First-principles data

- lithium bismuth niobium oxide (Li2BiNbO6) [R3]: DFT-PBE electron effective mass 0.65 m_0